Computed values

Compound  Case  Theory  Remark  Result
H/4H-SiC(0001) (one H on every first-layer Si)  reaction Si-H* + Hf(NEtMe)4 → Si-NEtMe* + HfH(NEtMe)3 (Hf(NEtMe)4 = tetrakis(ethylmethylamido)hafnium), cell footprint 1.56 nm²  HSE06-D3(BJ)//r²SCAN+rVV10  r2SCAN+rVV10 missed its lab check on barriers; a lower path may exist; on the hexagonally stacked one of this polytype's two terraces  reaction barrier from the adsorbed state 2.42 eV; transition-state energy relative to the separated reactants 1.57 eV
clean TiN(100) surface  reaction NiCp2 → Ni(C5H5)* + C5H5* (NiCp2 = bis(cyclopentadienyl)nickel), cell footprint 1.16 nm²  r²SCAN+rVV10  this method missed its lab check on barriers; from a constrained structure, not a true saddle; the adsorbed molecule has a nearly broken bond  reaction barrier from the adsorbed state 0.42 eV
OH-terminated wz-CoO(0001), 5.7 bridge-bonded OH per nm², a model for cobalt's native oxide  reaction C4H9O3P* + H* + H2O → BuPO3H2 + OH* at a full inhibitor layer of butylphosphonic acid (bound by BuPO3H2 → PC4H10O3* + H*; 2.8 per nm²), cell footprint 1.40 nm²  r²SCAN+rVV10  this method missed its lab check on layers' densities and losses; a higher saddle may lie on the way; an unconfirmed saddle; includes a rearrangement of the surface  reaction barrier from the adsorbed state 1.17 eV
OH-terminated disordered RuO2 layer on Ru(0001) at 3.8 OH/nm², modelling native ruthenium oxide  reaction C6H6N* + H2 → aniline + H* at a full inhibitor layer of aniline (bound by aniline + OH* → C6H6N* + H2O; 3.8 per nm²), cell footprint 1.57 nm²  rev-vdW-DF2//r²SCAN+rVV10  r2SCAN+rVV10 missed its lab check on layers' densities and losses; its electronic state is in doubt; one patch of a glass that a learned potential made  reaction barrier from the adsorbed state 0.53 eV; transition-state energy relative to the separated reactants 0.48 eV; reaction energy from the separated reactants to the adsorbed products -1.08 eV; overall energy change of reaction from isolated reactants to isolated products 0.72 eV; ΔE_des (gaseous product) 1.80 eV
amorphous Al2O3 with 7.2 OH per nm²  reaction C8H11O2Si* + H2 → C8H12O2Si + H* at a full inhibitor layer of trimethoxy(phenyl)silane (bound by SiPh(OMe)3 + H* → SiC8H11O2* + CH4O; 1.8 per nm²), 1.11 nm² cell  optB88-vdW//r²SCAN+rVV10  r2SCAN+rVV10 missed its lab check on layers' densities and losses; a higher saddle may lie on the way; one patch of a glass that a learned potential made; the slab has a lower form  reaction barrier from the adsorbed state 2.12 eV; transition-state energy relative to the separated reactants 2.00 eV
clean (10-10) surface of ruthenium  reaction [C6H6N]* + MoCl5 → Cl* + [C6H6N]MoCl4* at a full inhibitor layer of aniline (bound by aniline → C6H6N* + ½ H2; 3.3 per nm²), cell footprint 0.92 nm²  optB88-vdW//r²SCAN+rVV10  not checked against measurements; its electronic state is in doubt; r2SCAN+rVV10's magnetism here may be an artefact; the adsorbed precursor is ionized, so this holds only at about one per cell  reaction barrier from the adsorbed state 0.62 eV
amorphous Si3N4 with 4.3 NH2 and 4.3 NH per nm², carrying the product of RuCpEt(CO)2 → RuC9H10O2* (with new covalent bonds)  reaction Ru(C5H5)Et(CO)2* + H2 → RuHEt(CO)2* + CpH, cell footprint 1.16 nm²  HSE06-D3(BJ)//r²SCAN+rVV10  not checked against measurements; its edge-sharing tetrahedra may be unusually reactive; one patch of a glass that a learned potential made; the reference surface relaxed to a lower form; the slab has a lower form  reaction barrier from the adsorbed state 1.82 eV; transition-state energy relative to the separated reactants 1.71 eV; reaction energy from the separated reactants to the adsorbed products 1.14 eV; overall energy change of reaction from isolated reactants to isolated products 1.90 eV; ΔE_des (gaseous product) 0.76 eV
SiOCH model surface of methylated a-SiO2 (2.8 Si-CH3/nm², 1.4 OH/nm²)  reaction C3H9Si* + HNMe2 → C5H15NSi + H* (HNMe2 = dimethylamine) at a full inhibitor layer of (dimethylamino)trimethylsilane (bound by SiMe3(NMe2) + H* → SiC3H9* + C2H7N; 0.7 per nm²), cell footprint 1.45 nm²  optB88-vdW//r²SCAN+rVV10  r2SCAN+rVV10 missed its lab check on layers' densities and losses; a higher saddle may lie on the way; one patch of a glass that a learned potential made; the slab may have a lower form  reaction barrier from the adsorbed state 1.06 eV; transition-state energy relative to the separated reactants 0.60 eV
amorphous MoO3 with 4.1 OH per nm² (a model of molybdenum's native oxide), carrying the product of Ru(cymene)(chd) → Ru(cymene)* + chd  reaction Ru(cymene)* + H2 → Ru(H2)* + cymene, cell footprint 1.46 nm²  optB88-vdW//r²SCAN+rVV10  not checked against measurements; a lower path may exist; from a constrained structure, not a true saddle; includes a rearrangement of the surface; one patch of a glass that a learned potential made; the precursor's own reaction is doubtful  reaction barrier from the adsorbed state 1.07 eV
Cu2O(100) with 5.6 bridging OH per nm² (a model of copper's native oxide), carrying the product of O-H* + Ru(EtCp)(NC4H4) → O-Ru(EtCp)* + pyrrole  reaction Ru(EtCp)* + H2 → RuH* + EtCpH, 1.43 nm² cell  HSE06-D3(BJ)//r²SCAN+rVV10  not checked against measurements; a spin crossing wasn't calculated; the precursor's own reaction is doubtful  reaction barrier from the adsorbed state 1.25 eV; transition-state energy relative to the separated reactants 1.11 eV; largest barrier from a minimum on the path itself 1.03 eV
cobalt (0001) with 100% of its fcc hollows filled by adsorbed H  reaction MoCl5 → MoCl4* + Cl*, cell footprint 0.84 nm²  r²SCAN+rVV10  this method missed its lab check on barriers; a structure isn't fully relaxed; the adsorbed molecule has a nearly broken bond; the saddle may be that of another motion  reaction barrier from the adsorbed state 0.73 eV
amorphous HfO2 with 6.7 OH per nm² after the reaction O-H* + Ru(C6H6)(chd) → O-Ru(C6H6)(chd·H)*  reaction Ru(C6H6)(chd·H)* + H2 → RuH(C6H6)(chd·H)* + H* (with that H on an atom that held the fragment), cell footprint 1.19 nm²  ωB97M-V//r²SCAN+rVV10  not checked against measurements; a barrierless path may exist; a lower path may exist; one patch of a glass that a learned potential made  reaction barrier from the adsorbed state 2.04 eV; transition-state energy relative to the separated reactants 1.91 eV
(2×1)-reconstructed Si0.5Ge0.5(100) with each dimer atom capped by one H  reaction PH2(tBu) → PH2* + tBu* (opening one of the surface's Si-Ge bonds; PH2(tBu) = (tert-butyl)phosphine), cell footprint 1.22 nm²  HSE06-D3(BJ)//r²SCAN+rVV10  r2SCAN+rVV10 missed its lab check on barriers; a lower path may exist; one random arrangement of the alloy  reaction barrier from the adsorbed state 2.12 eV; transition-state energy relative to the separated reactants 1.63 eV
Si(100)(2×1) saturated with one NH2/H pair per dimer (all NH2 on one side of the row)  reaction Si-H* + Hf(MeCp)2Me(OMe) → Si-Hf(MeCp)2(OMe)* + CH4 (Hf(MeCp)2Me(OMe) = methoxo(methyl)bis(methylcyclopentadienyl)hafnium), cell footprint 1.18 nm²  rev-vdW-DF2//r²SCAN+rVV10  r2SCAN+rVV10 missed its lab check on barriers; crowded by its periodic images  reaction barrier from the adsorbed state 1.51 eV
bare NiSi(010), in the setting Pnma, whose b is the shortest axis  reaction HfCp(NMe2)3 → Hf(NMe2)3* + C5H5* (with further changes of bonds; HfCp(NMe2)3 = (cyclopentadienyl)tris(dimethylamido)hafnium), 1.13 nm² cell  rev-vdW-DF2//r²SCAN+rVV10  r2SCAN+rVV10 missed its lab check on barriers; a lower path may exist; crowded by its periodic images; other bonds change too; the slab has a lower form  reaction barrier from the adsorbed state 1.38 eV; transition-state energy relative to the separated reactants -0.45 eV
amorphous WO3 with 4.1 OH per nm² (a model of tungsten's native oxide)  reaction C6H11O* + H2 → C6H12O + H* at a full inhibitor layer of 3-hexyne (bound by hexyne + H* → C6H11*; 2.7 per nm²), 1.46 nm² cell  rev-vdW-DF2//r²SCAN+rVV10  r2SCAN+rVV10 missed its lab check on layers' densities and losses; one patch of a glass that a learned potential made  reaction barrier from the adsorbed state 2.26 eV; transition-state energy relative to the separated reactants 2.22 eV; reaction energy from the separated reactants to the adsorbed products 1.10 eV; overall energy change of reaction from isolated reactants to isolated products 1.51 eV; ΔE_des (gaseous product) 0.41 eV
bare Cu(111)  reaction Mn(EtCp)2 → C14H17Mn* + H* (by C-H scission; Mn(EtCp)2 = bis(ethylcyclopentadienyl)manganese), 0.88 nm² cell  RPBE//r²SCAN+rVV10  r2SCAN+rVV10 missed its lab check on barriers; crowded by its periodic images; includes a change of spin, on which the methods differ by about 1 eV  reaction barrier from the adsorbed state 1.48 eV
clean (110) surface of tungsten  reaction C5H7N2* + H2 → IMe + H* at a full inhibitor layer of 1,3-dimethylimidazol-2-ylidene (bound by IMe → C5H7N2* + ½ H2; 3.4 per nm²), cell footprint 1.48 nm²  optB88-vdW//r²SCAN+rVV10  r2SCAN+rVV10 missed its lab check on layers' densities and losses; the saddle may be that of another motion  reaction barrier from the adsorbed state 0.46 eV; transition-state energy relative to the separated reactants 0.40 eV; largest barrier from a minimum on the path itself 1.07 eV
bare β-Mo2N(001)  reaction HfCl4 → HfCl3* + Cl*, 1.44 nm² cell  RPBE//r²SCAN+rVV10  r2SCAN+rVV10 missed its lab check on barriers; its electronic state is in doubt; r2SCAN+rVV10's magnetism here may be an artefact; the slab has a lower form  reaction barrier from the adsorbed state 0.95 eV; transition-state energy relative to the separated reactants -0.61 eV
hydroxylated hexagonal La2O3(0001), with 10.0 OH per nm²  reaction O-H* + HfCp(NMe2)3 → O-Hf(C5H5)(NMe2)2* + HNMe2 (HfCp(NMe2)3 = (cyclopentadienyl)tris(dimethylamido)hafnium), 1.20 nm² cell  optB88-vdW//r²SCAN+rVV10  r2SCAN+rVV10 missed its lab check on barriers; includes a rearrangement of the surface; the slab has a lower form; the surface has many forms, and lower ones may exist  reaction barrier from the adsorbed state 0.28 eV
H-terminated Ge(100)-(2×1), one H per surface dimer atom  reaction Ge-H* + Hf(NMe2)4 → Ge-NMe2* + HfH(NMe2)3 (Hf(NMe2)4 = tetrakis(dimethylamido)hafnium), cell footprint 1.28 nm²  r²SCAN+rVV10  this method missed its lab check on barriers; a lower path may exist  reaction barrier from the adsorbed state 1.04 eV; transition-state energy relative to the separated reactants 0.35 eV
amorphous TiO2 with 4.1 OH per nm², carrying the product of O-H* + Ru(dmpd)2 → O-Ru(dmpd)* + Hdmpd  reaction Ru(dmpd)* + H2 → RuH* + Hdmpd, 1.46 nm² cell  HSE06-D3(BJ)//r²SCAN+rVV10  not checked against measurements; one patch of a glass that a learned potential made; the precursor's own reaction is doubtful  reaction barrier from the adsorbed state 0.38 eV; transition-state energy relative to the separated reactants -0.16 eV; reaction energy from the separated reactants to the adsorbed products -0.43 eV; overall energy change of reaction from isolated reactants to isolated products 3.04 eV; ΔE_des (gaseous product) 3.47 eV
bare Rh(111)  reaction Ru(tmm)(CO)3 → C7H5O3Ru* + H* (by C-H scission; Ru(tmm)(CO)3 = tricarbonyl(trimethylenemethane)ruthenium) at a full inhibitor layer of (dimethylamino)trimethylsilane (bound by SiMe3(NMe2) → SiC5H14N* + ½ H2; 2.0 per nm²), less one molecule per cell,, 0.99 nm² cell  r²SCAN+rVV10  not checked against measurements; crowded by its periodic images; r2SCAN+rVV10's magnetism here may be an artefact  reaction barrier from the adsorbed state 0.57 eV
clean TiC(100) surface  reaction Hf(NEtMe)4 → Hf(NEtMe)3* + NEtMe* (Hf(NEtMe)4 = tetrakis(ethylmethylamido)hafnium), cell footprint 1.21 nm²  r²SCAN+rVV10  this method missed its lab check on barriers; a higher saddle may lie on the way; crowded by its periodic images  reaction barrier from the adsorbed state 1.02 eV; transition-state energy relative to the separated reactants -1.42 eV